{"formula": "HgIn", "sg": "R-3m", "case": "(11-23) surface", "xc": "PBE", "E_vac − EF [eV]": 3.9}